Relaxed structures from a DFT study of interstitial Ni at the threading screw (c-type) dislocation in AlN (P63mc)

They can include metastable forms and reference structures, such as a clean host or a free molecule. Learned potentials proposed many of the starting structures, and made any amorphous part.

The defect in the dipole's cell (Al336N336Ni, charge -2), relaxed in r2SCAN:
673
Lattice="17.0646 -18.8737 2.4891 20.2065 18.8737 -2.4891 0 0 9.9566" pbc="T T T"
N 26.641 11.684 -1.436
N 15.829 14.361 -1.377
N 17.37 11.685 -1.35
N 23.546 11.705 -1.254
N 20.452 11.702 -1.225
N 18.905 14.416 -1.15
N 22.006 14.41 -1.086
Al 14.231 9.894 -1.015
Al 26.666 9.873 -0.892
Al 15.789 12.571 -0.855
N 20.452 17.116 -0.865
Al 15.796 7.228 -0.809
Al 17.345 9.898 -0.77
Al 25.095 7.202 -0.747
Al 20.445 9.898 -0.66
Al 23.551 9.897 -0.699
Al 18.891 12.6 -0.653
Al 25.117 12.577 -0.696
Al 18.89 7.2 -0.632
Al 21.995 7.2 -0.606
Al 22.002 12.592 -0.599
Al 17.324 15.301 -0.591
Al 17.337 4.51 -0.527
Al 23.553 4.508 -0.469
Al 20.438 4.507 -0.425
Al 20.446 15.288 -0.443
Al 18.887 1.815 -0.184
Al 25.082 1.815 -0.169
Al 21.981 1.813 -0.148
N 4.927 4.512 -0.127
Al 1.82 0.886 0.034
Al 32.848 0.9 0.018
Al 35.995 0.881 0.039
Al 17.314 -0.876 0.133
Al 20.432 -0.876 0.146
Al 4.908 0.882 0.06
N 32.832 4.493 0.098
N 7.986 4.618 0.093
Al 14.121 -0.921 0.219
Al 23.542 -0.868 0.228
Al 7.944 0.926 0.238
N 9.334 2.079 0.167
N 28.045 -2.078 0.303
Ni 28.274 0.948 0.318
N 9.598 7.208 0.415
Al 15.773 -3.577 0.513
Al 26.618 -0.907 0.454
Al 6.46 3.596 0.467
N 11.071 -4.502 0.594
Al 25.084 -3.584 0.628
N 29.679 4.417 0.605
N 11.156 4.508 0.598
N 11.153 9.888 0.568
N 29.782 -4.524 0.7
Al 11.058 1.494 0.674
Al 31.295 3.445 0.721
Al 12.668 -3.533 0.828
Al 7.981 6.35 0.813
N 12.706 7.205 0.775
N 28.18 7.171 0.842
Al 26.609 -6.33 0.947
Al 29.621 -1.221 0.874
Al 9.448 3.773 0.882
N 14.257 9.894 0.886
N 7.979 -4.489 1.039
N 31.415 -1.873 1.007
N 26.631 9.871 1.008
N 15.81 12.595 1.041
Al 28.113 -3.726 1.053
N 12.863 1.964 1.051
N 26.571 4.476 1.134
N 14.272 4.556 1.117
N 15.809 7.211 1.091
N 25.059 7.195 1.148
N 17.357 9.902 1.129
Al 11.131 -6.291 1.165
N 9.562 -1.745 1.208
Al 29.77 6.218 1.203
Al 11.116 6.307 1.18
N 20.442 9.902 1.241
N 23.532 9.903 1.2
N 18.903 12.615 1.246
N 25.092 12.595 1.206
Al 9.569 -9 1.29
Al 29.743 -6.302 1.29
N 4.902 -4.474 1.321
N 18.889 7.188 1.268
N 21.978 7.191 1.296
Al 12.672 9.001 1.333
N 21.996 12.608 1.3
N 17.355 15.327 1.304
N 17.331 4.477 1.372
N 23.51 4.479 1.435
Al 28.22 8.953 1.436
Al 8.015 -6.309 1.532
Al 9.565 -3.627 1.498
N 6.435 -1.776 1.506
N 34.394 -1.724 1.513
N 20.419 4.48 1.476
Al 14.227 11.69 1.47
N 20.455 15.311 1.455
Al 31.298 -3.62 1.561
N 3.355 -1.767 1.629
N 15.752 1.75 1.61
Al 28.105 3.535 1.617
Al 12.698 3.681 1.573
Al 14.232 6.347 1.592
Al 26.643 6.279 1.618
Al 15.786 9.01 1.627
Al 26.652 11.64 1.645
N 24.906 1.745 1.724
N 18.848 1.772 1.717
Al 25.098 8.98 1.708
Al 17.338 11.695 1.728
Al 15.775 14.391 1.682
N 21.916 1.772 1.756
Al 17.329 6.301 1.833
Al 18.889 8.995 1.802
Al 21.995 8.994 1.834
Al 23.551 11.686 1.824
Al 6.469 -3.613 1.894
N 1.816 0.929 1.933
N 35.974 0.942 1.931
Al 15.764 3.609 1.942
Al 20.436 6.298 1.937
Al 23.544 6.293 1.883
Al 20.442 11.695 1.85
Al 18.881 14.398 1.924
Al 3.356 -3.599 2.041
N 17.297 -0.928 2.028
N 20.415 -0.924 2.049
N 4.912 0.93 1.965
N 32.758 1.048 1.966
Al 25.078 3.577 2.03
Al 21.999 14.384 1.99
N 14.092 -0.975 2.14
N 23.522 -0.937 2.142
Al 32.777 -0.86 2.097
N 7.947 0.937 2.1
N 27.755 1.755 2.053
Al 18.872 3.605 2.115
Al 21.977 3.604 2.145
Al 7.891 -0.892 2.206
Al 10.687 -0.74 2.186
Al 14.124 0.948 2.211
Al 20.441 17.077 2.212
N 15.768 -14.36 2.341
N 18.887 -14.367 2.287
N 18.87 -3.608 2.3
N 21.982 -3.614 2.347
Al 1.798 -0.905 2.322
Al 4.896 -0.912 2.305
Al 35.947 -0.895 2.285
N 15.753 -3.615 2.409
N 26.596 -1.036 2.35
Al 29.19 0.605 2.361
Al 17.3 0.912 2.375
Al 20.396 0.913 2.436
N 10.962 0.978 2.422
N 6.48 3.621 2.372
N 17.329 -11.678 2.479
N 20.437 -11.673 2.472
N 18.881 -8.983 2.52
N 17.323 -6.294 2.505
N 20.432 -6.291 2.472
N 25.084 -3.649 2.534
Al 26.309 0.791 2.518
Al 23.44 0.911 2.489
N 14.21 -11.673 2.639
N 23.529 -11.643 2.609
N 15.774 -8.995 2.615
N 21.985 -8.975 2.571
N 23.542 -6.307 2.59
Al 3.363 1.785 2.634
Al 34.403 1.8 2.638
N 14.212 -6.337 2.688
N 12.641 -3.683 2.733
Al 18.868 -1.779 2.714
N 9.554 3.692 2.741
N 31.308 3.7 2.657
N 8.027 6.325 2.712
Al 17.328 -15.287 2.807
Al 20.43 -15.292 2.821
N 25.101 -8.993 2.764
N 26.648 -6.329 2.847
Al 15.742 -1.767 2.754
Al 21.975 -1.784 2.768
N 29.706 -1.122 2.826
Al 6.44 1.784 2.755
Al 14.222 -15.29 2.924
N 11.076 -11.688 2.94
N 12.645 -8.992 2.858
N 28.18 -3.691 2.946
Al 4.914 4.488 2.948
Al 18.883 -12.592 3.003
Al 17.33 -4.476 2.992
Al 20.429 -4.475 2.962
Al 25.062 -1.825 2.955
Al 9.495 1.843 3.035
Al 15.78 -12.592 3.08
Al 21.975 -12.584 3.071
Al 17.338 -9.895 3.128
Al 20.431 -9.884 3.11
Al 18.884 -7.18 3.087
Al 21.975 -7.176 3.134
N 11.085 -6.305 3.066
Al 23.521 -4.491 3.081
Al 32.898 4.548 3.129
N 11.156 6.277 3.081
N 29.749 6.337 3.1
Al 23.516 -9.867 3.241
N 9.532 -8.996 3.189
Al 15.794 -7.204 3.192
N 29.777 -6.299 3.19
Al 14.246 -4.54 3.183
Al 7.98 4.522 3.224
N 12.705 8.973 3.234
Al 12.666 -12.6 3.299
Al 14.231 -9.893 3.292
Al 25.07 -7.196 3.325
Al 12.733 -1.962 3.326
Al 31.366 1.993 3.274
N 28.19 8.993 3.338
N 7.957 -6.334 3.432
Al 26.594 -4.526 3.375
N 9.427 -3.729 3.368
Al 28.156 -1.865 3.361
N 14.265 11.67 3.369
Al 26.632 -9.875 3.497
Al 12.68 -7.208 3.462
N 31.326 -3.57 3.453
N 12.667 3.52 3.471
N 28.081 3.85 3.496
N 14.245 6.274 3.487
N 26.581 6.366 3.514
Al 9.565 7.196 3.486
N 15.806 8.977 3.525
N 26.635 11.672 3.546
Al 11.119 -9.914 3.585
Al 28.185 -7.187 3.62
N 25.069 9.01 3.607
Al 11.121 9.892 3.648
N 17.37 11.676 3.625
N 15.851 14.358 3.571
Al 11.103 -4.52 3.658
Al 11.073 4.497 3.695
Al 29.748 4.553 3.668
N 17.341 6.271 3.732
N 18.901 8.979 3.701
N 21.989 8.99 3.735
N 23.545 11.707 3.724
Al 9.566 -7.223 3.816
Al 29.73 -4.505 3.778
N 6.432 -3.578 3.803
N 10.969 -1.383 3.793
N 29.705 1.41 3.832
N 15.78 3.564 3.832
N 20.434 6.278 3.836
N 23.52 6.284 3.785
N 20.455 11.695 3.751
N 18.918 14.398 3.825
N 3.344 -3.571 3.941
N 25.058 3.568 3.926
Al 12.661 7.195 3.865
Al 28.212 7.189 3.912
N 22.012 14.408 3.892
N 32.822 -0.797 4.002
N 18.876 3.576 4.013
N 21.968 3.576 4.045
Al 14.226 9.887 3.966
Al 31.143 -1.757 4.103
N 7.913 -0.872 4.054
N 14.119 0.866 4.127
Al 27.926 2.039 4.107
Al 26.66 9.87 4.088
Al 15.794 12.571 4.113
N 20.476 17.107 4.112
Al 7.968 -4.603 4.153
Al 9.292 -2.063 4.194
N 1.804 -0.875 4.221
N 4.89 -0.877 4.204
N 35.966 -0.863 4.179
Al 14.194 4.491 4.171
Al 26.589 4.62 4.234
Al 15.773 7.196 4.169
Al 25.081 7.227 4.234
Al 17.339 9.886 4.206
N 17.3 0.879 4.267
N 20.41 0.883 4.335
Al 12.459 1.771 4.292
Al 18.881 7.193 4.345
Al 20.443 9.893 4.318
Al 23.546 9.902 4.279
Al 18.895 12.587 4.323
Al 25.117 12.579 4.282
Al 4.901 -4.506 4.399
N 26.482 0.795 4.353
N 23.492 0.881 4.39
Al 17.31 4.498 4.448
Al 21.99 7.197 4.373
Al 22.003 12.592 4.379
Al 17.345 15.273 4.387
N 3.406 1.815 4.533
N 34.523 1.866 4.522
Al 23.543 4.499 4.505
Al 20.455 15.281 4.534
Al 6.436 -1.813 4.64
N 15.808 -1.82 4.65
N 18.896 -1.806 4.613
Al 34.351 -1.777 4.562
Al 15.703 1.806 4.629
Al 20.429 4.503 4.552
N 20.439 -15.258 4.721
N 17.331 -15.248 4.706
Al 3.349 -1.807 4.713
N 22.01 -1.809 4.668
N 6.535 1.809 4.656
N 14.222 -15.221 4.816
Al 18.854 1.813 4.79
N 18.89 -12.569 4.903
N 17.338 -4.5 4.891
N 20.447 -4.493 4.863
N 25.156 -1.823 4.857
Al 21.962 1.819 4.851
Al 25.066 1.811 4.867
N 9.716 1.854 4.894
N 4.955 4.503 4.851
N 15.779 -12.557 4.979
N 21.994 -12.567 4.972
N 17.341 -9.885 5.027
N 20.444 -9.878 5.011
N 18.892 -7.187 4.987
N 21.999 -7.183 5.036
N 23.565 -4.5 4.985
Al 1.841 0.889 5.01
Al 4.949 0.879 5.049
Al 36.03 0.902 4.994
N 32.968 4.695 5.022
Al 17.325 -17.081 5.103
N 23.546 -9.872 5.14
N 15.798 -7.217 5.089
N 14.273 -4.608 5.079
Al 17.351 -0.878 5.102
Al 20.45 -0.877 5.126
Al 33.025 0.956 5.102
N 31.689 2.194 5.118
N 8.067 4.515 5.115
N 12.667 -12.513 5.184
N 14.222 -9.862 5.189
N 25.109 -7.199 5.224
N 12.915 -2.072 5.16
Al 14.307 -0.924 5.245
Al 23.568 -0.873 5.216
Al 8.142 0.918 5.165
N 26.677 -4.512 5.266
N 28.385 -1.773 5.304
Al 15.783 -14.384 5.427
Al 18.884 -14.39 5.366
N 26.665 -9.889 5.396
N 12.657 -7.196 5.364
Al 18.896 -3.572 5.38
Al 21.999 -3.569 5.429
Al 26.71 -0.81 5.448
N 9.612 7.197 5.384
N 11.1 -9.87 5.483
N 28.226 -7.204 5.519
Al 15.797 -3.592 5.475
Al 6.486 3.579 5.462
N 29.769 4.577 5.547
N 11.154 9.883 5.547
Al 17.342 -11.689 5.558
Al 20.434 -11.683 5.55
Al 18.891 -8.98 5.597
Al 17.347 -6.28 5.579
Al 20.441 -6.269 5.552
N 11.093 -4.5 5.558
Al 25.102 -3.566 5.632
Al 11.183 -1.505 5.65
Al 29.895 1.622 5.601
N 11.181 4.502 5.589
Al 14.241 -11.668 5.708
Al 23.518 -11.667 5.697
Al 15.803 -8.997 5.694
Al 21.982 -8.97 5.653
N 9.54 -7.198 5.716
Al 23.54 -6.271 5.673
N 29.802 -4.522 5.669
Al 25.083 -8.981 5.843
Al 14.273 -6.346 5.78
Al 9.585 3.525 5.804
Al 31.472 3.892 5.78
Al 8.022 6.294 5.783
N 12.702 7.192 5.761
N 28.178 7.217 5.819
Al 12.682 -8.992 5.934
Al 26.639 -6.285 5.924
Al 12.801 -3.773 5.863
N 14.257 9.882 5.863
Al 11.128 -11.673 6.015
Al 28.207 -3.565 5.979
N 9.377 -1.963 6.007
N 31.39 -1.836 6.039
N 28.117 1.973 6.039
N 26.637 9.907 5.988
N 15.836 12.551 6.013
Al 11.13 -6.307 6.129
N 7.968 -4.552 6.057
N 14.262 4.488 6.053
N 26.541 4.589 6.099
N 15.804 7.191 6.064
N 25.057 7.232 6.132
N 17.362 9.881 6.105
N 12.682 1.739 6.223
Al 11.114 6.287 6.169
Al 29.78 6.317 6.212
N 18.892 7.183 6.245
N 20.446 9.899 6.219
N 23.532 9.916 6.179
N 18.913 12.601 6.225
N 25.102 12.611 6.182
Al 9.572 -9 6.264
Al 29.739 -6.29 6.278
N 4.904 -4.469 6.298
N 21.98 7.194 6.273
Al 12.673 8.992 6.312
N 22.002 12.611 6.279
N 17.381 15.296 6.295
N 17.335 4.48 6.351
N 23.523 4.483 6.404
Al 28.222 8.99 6.42
Al 14.234 11.679 6.441
N 20.47 15.306 6.434
Al 8.011 -6.347 6.534
Al 9.544 -3.686 6.525
Al 31.325 -3.637 6.496
N 34.448 -1.78 6.461
N 6.484 -1.748 6.537
N 15.812 1.779 6.533
Al 12.679 3.621 6.508
Al 28.152 3.716 6.512
N 20.433 4.479 6.453
Al 14.227 6.304 6.545
N 3.376 -1.766 6.614
Al 29.894 -0.987 6.626
Al 26.639 6.34 6.636
Al 15.784 8.995 6.6
Al 26.673 11.682 6.624
N 18.888 1.776 6.689
N 21.994 1.779 6.745
Al 25.1 9.01 6.693
Al 17.354 11.669 6.707
Al 15.825 14.316 6.68
N 25.148 1.776 6.753
Al 17.331 6.3 6.811
Al 18.894 8.988 6.78
Al 21.999 8.996 6.813
Al 20.452 11.691 6.83
Al 23.56 11.697 6.802
Al 6.476 -3.608 6.873
N 1.864 0.927 6.909
N 4.965 0.931 6.944
N 33.161 0.906 6.937
N 36.08 0.937 6.895
Al 15.774 3.614 6.919
Al 20.442 6.297 6.914
Al 23.549 6.302 6.858
Al 18.904 14.383 6.905
N 17.375 -17.045 6.997
Al 3.363 -3.598 7.023
N 17.346 -0.925 7.007
N 20.453 -0.918 7.026
Al 25.116 3.629 7.018
Al 22.014 14.386 6.969
N 14.299 -0.94 7.111
N 23.58 -0.915 7.108
Al 32.901 -0.905 7.077
N 30.323 0.747 7.084
N 8.165 0.976 7.085
Al 18.885 3.608 7.09
Al 21.999 3.61 7.131
Al 8.114 -0.949 7.152
Al 35.976 -0.901 7.247
Al 11.585 0.703 7.196
Al 14.368 0.885 7.226
Al 20.464 17.074 7.188
N 18.906 -14.365 7.266
N 15.801 -14.344 7.326
N 18.891 -3.603 7.28
N 22.004 -3.6 7.327
Al 1.819 -0.906 7.299
Al 4.936 -0.91 7.288
N 26.778 -0.902 7.343
Al 17.353 0.916 7.349
N 15.779 -3.616 7.381
N 11.268 -1.012 7.419
Al 20.451 0.919 7.411
N 6.504 3.618 7.357
N 17.346 -11.669 7.458
N 20.452 -11.675 7.451
N 18.893 -8.98 7.498
N 17.337 -6.291 7.48
N 20.444 -6.287 7.451
N 25.124 -3.593 7.523
Al 23.591 0.936 7.451
Al 26.883 1.069 7.547
N 23.555 -11.673 7.593
N 14.251 -11.609 7.608
N 15.791 -8.974 7.593
N 21.998 -8.978 7.552
N 23.556 -6.289 7.571
Al 3.4 1.785 7.61
Al 31.677 1.891 7.604
N 31.367 3.742 7.617
N 25.107 -8.996 7.74
N 14.231 -6.317 7.681
N 12.698 -3.696 7.724
Al 18.903 -1.773 7.695
Al 22.019 -1.763 7.744
Al 6.518 1.767 7.69
Al 34.572 1.795 7.665
N 9.614 3.679 7.709
N 8.04 6.336 7.674
Al 17.348 -15.284 7.788
Al 20.449 -15.293 7.798
N 12.656 -8.966 7.835
N 26.656 -6.328 7.815
Al 15.816 -1.782 7.775
Al 14.242 -15.255 7.888
N 11.101 -11.633 7.924
Al 20.448 -4.468 7.94
N 28.218 -3.685 7.86
Al 25.154 -1.721 7.898
Al 4.928 4.481 7.93
Al 18.894 -12.59 7.981
N 11.09 -6.275 8.031
Al 17.348 -4.477 7.966
Al 12.757 -1.855 8.035
Al 15.795 -12.573 8.052
Al 21.989 -12.593 8.053
Al 17.348 -9.886 8.107
Al 20.44 -9.884 8.089
Al 18.895 -7.177 8.065
Al 21.989 -7.172 8.112
Al 23.552 -4.461 8.059
N 11.161 6.301 8.071
N 29.755 6.307 8.107
Al 23.53 -9.883 8.217
N 9.536 -8.962 8.167
Al 15.809 -7.19 8.178
N 29.776 -6.307 8.177
Al 14.276 -4.52 8.211
Al 8.009 4.537 8.154
Al 32.916 4.535 8.167
N 12.709 8.986 8.211
Al 12.728 -12.486 8.294
Al 14.251 -9.853 8.273
Al 25.078 -7.195 8.298
Al 26.626 -4.52 8.322
Al 9.527 1.957 8.293
N 28.117 3.742 8.319
N 28.19 8.984 8.319
N 14.269 11.672 8.342
Al 12.686 -7.186 8.436
N 7.996 -6.269 8.429
N 31.413 -3.714 8.389
N 9.577 -3.527 8.423
Al 28.138 -1.916 8.429
N 12.819 3.725 8.376
N 14.285 6.33 8.446
Al 26.635 -9.886 8.473
N 29.882 -1.308 8.493
N 26.598 6.32 8.526
Al 9.567 7.2 8.47
N 15.817 8.997 8.5
Al 11.127 -9.871 8.568
Al 28.185 -7.191 8.6
Al 29.729 4.456 8.641
N 25.076 9.003 8.589
Al 11.121 9.888 8.626
Al 11.173 -4.501 8.657
Al 29.75 -4.502 8.748
Al 11.145 4.517 8.657
N 17.352 6.282 8.713
N 18.904 8.984 8.681
N 21.99 8.994 8.713
Al 9.582 -7.193 8.808
N 6.462 -3.561 8.764
N 11.286 1.364 8.786
N 15.809 3.578 8.829
N 20.438 6.282 8.814
N 23.519 6.287 8.756
Al 12.678 7.211 8.831
N 3.362 -3.569 8.922
Al 29.908 0.628 8.896
N 25.052 3.585 8.908
Al 28.219 7.168 8.899
N 32.932 -0.887 8.952
N 18.892 3.578 8.989
N 21.976 3.583 9.028
Al 8.046 -4.492 9.113
Al 31.464 -1.996 9.129
N 8.123 -0.865 9.066
N 14.34 0.867 9.071
Al 9.783 -1.771 9.224
N 1.826 -0.876 9.199
N 4.943 -0.875 9.181
N 35.996 -0.871 9.151
N 17.354 0.88 9.247
Al 12.958 2.057 9.197
Al 26.69 4.483 9.187
Al 14.275 4.599 9.171
N 20.426 0.881 9.306
N 23.505 0.876 9.333
Al 4.93 -4.492 9.375
N 26.551 0.833 9.406
N 3.374 1.816 9.508
N 31.354 1.79 9.48
Al 6.539 -1.804 9.559
N 18.868 -1.804 9.595
N 21.988 -1.806 9.644
Al 34.418 -1.798 9.563
N 6.451 1.826 9.585
N 34.453 1.819 9.562
N 20.457 -15.257 9.698
N 17.352 -15.249 9.69
Al 3.382 -1.805 9.684
N 15.731 -1.805 9.676
Al 15.808 1.812 9.671
N 14.243 -15.236 9.798
N 20.434 -4.491 9.84
N 25.086 -1.835 9.794
N 18.894 -12.566 9.881
N 17.314 -4.491 9.869
N 12.551 -1.855 9.894
N 15.784 -12.551 9.953
N 21.999 -12.572 9.952
N 17.334 -9.874 10.007
N 20.44 -9.877 9.989
N 18.881 -7.182 9.966
N 21.989 -7.186 10.011
N 23.545 -4.508 9.957
Al 17.383 -17.083 10.086
N 23.541 -9.879 10.114
N 15.773 -7.187 10.075
N 14.195 -4.511 10.101
N 12.686 -12.52 10.195
N 14.221 -9.856 10.173
N 25.089 -7.223 10.197
N 26.623 -4.596 10.222
Al 18.897 -14.386 10.344
N 12.642 -7.187 10.334
Al 15.797 -14.375 10.396
N 26.663 -9.889 10.374
Al 18.88 -3.571 10.356
Al 21.987 -3.569 10.402
Al 17.343 -11.683 10.536
Al 20.436 -11.683 10.528
N 11.098 -9.872 10.466
N 28.218 -7.212 10.502
Al 20.433 -6.268 10.528
Al 18.887 -8.976 10.576
Al 21.978 -8.972 10.627
Al 17.336 -6.272 10.562
Al 23.531 -6.278 10.645
Al 14.252 -11.662 10.7
Al 23.523 -11.67 10.666
Al 15.794 -8.979 10.676
N 9.542 -7.192 10.705
Al 25.073 -8.994 10.82
Al 14.232 -6.293 10.753
Al 12.678 -8.985 10.914
Al 11.126 -11.684 11.002
N 17.343 -17.055 11.986
